DFT results

1. Ag2Sr2Y (P4/mbm), Cd(Ag), 1 out of 12: DFT-PBEsol D(E) averaged from about 0.4 eV below to about 0.4 eV above E_F 0.910 states/eV per atom
2. In2S3 (Cmc2_1), two-dimensional crystal, 2-layer: HSEsol calculated bandgap 2.5 eV; vs experiment: bulk In2S3 (I41/amd): band gap = 2.1 eV
3. FeSSe (P2_13), neutral Se(S), periodic cell with 24 atoms: hybrid DFT (HSE06) calculated largest spacing between adjacent energy levels near the Fermi level 1.780 eV, calculated highest occupied to lowest unoccupied eigenvalue gap 1.780 eV
4. V2Mo13 (P-1), (110) surface, 8.3 Å film: hybrid DFT (HSE06) WF 3.7 eV
5. As4Ti4Zr3 (Immm), neutral Zr(i), periodic cell with 33 atoms: r2SCAN+D3(BJ) D(E) averaged from about 0.4 eV below to about 0.4 eV above E_F 0.548 states/eV per atom
6. K2MgSnTe4 (I-42m), neutral V(Mg), relative to the pure elements, supercell of 32 atoms: DFT (LDA) (remark: doubtful: it includes the strain energy of another functional's geometry) formation energy E_f 3.7 eV
7. (001) BiCa2Na3O6 surface (Fddd), 10.0 Å thick: hybrid DFT (HSE06) mean nearest-neighbour distance 2.213 Å, distance between the top and bottom atomic planes of the slab 8.153 Å, shortest interatomic distance d_min 2.077 Å
8. (110) MgTiZn2 surface (Fm-3m), 4.5 Å thick: DFT-PBEsol D(E) averaged from about 0.2 eV below to about 0.2 eV above E_F 1.074 states/eV per atom
9. Au2Cu2Sn (I4mm), neutral Sn-on-Au antisite (10-fold site), 25-atom cell: DFT (r2SCAN) average outward movement of the atoms coordinating the defect site 0.057 Å, largest atomic shift in the host crystal 0.166 Å
10. FeBiO4 (Cmmm), neutral O vacancy (4-fold site), 24-atom cell: DFT-PBEsol (remark: doubtful: a label or description may not fit the structure that was computed) total magnetization of the cell 11.15 Bohr magnetons
11. O6Se2Ti (R3), Bi(Ti), 1 out of 4: optB86b-vdW (remark: doubtful) total magnetization of the cell 0.411 Bohr magnetons, largest local magnetic moment (spin contribution) 0.051 Bohr magnetons
12. Mn2S4Ti (C2/m): PET-OMat-S (machine-learned potential) E_form -0.9 eV atom⁻¹
13. Mg3S2Te4Zn3 (P1), Bi(Mg) (next to 2 S and 2 Te), 1 out of 9: hybrid DFT (HSE06) calculated largest spacing between adjacent energy levels near the Fermi level 1.083 eV, calculated highest occupied to lowest unoccupied eigenvalue gap 0.888 eV, total magnetization of the cell 1 Bohr magnetons, largest local magnetic moment (spin contribution) 0.311 Bohr magnetons
14. Ba2CaO6Ru (I4/m), neutral V(O) (site 1 of 2), periodic cell with 30 atoms: hybrid DFT (HSE06) (remark: not the ground state; doubtful: the run may have ended in a false, metastable or unconverged electronic or spin state) D(E) averaged from about 0.4 eV below to about 0.4 eV above E_F 0.196 states/eV per atom, spin polarization near E_F 98.83 %
15. Ru2SiW (P4/mmm): r2SCAN+SOC cell volume per atom 13 Å3/atom
16. CsNaO3Ti (Cmcm), Br(O) (6-fold site), 1 out of 24: DFT (LDA) (remark: doubtful: it includes the strain energy of another functional's geometry) energy of substitution 4.6 eV